{"formula": "Zn2Cd3TeSe4", "sg": "Imm2, #44", "xc": "HSE06", "computed least direct gap [eV]": 1.28}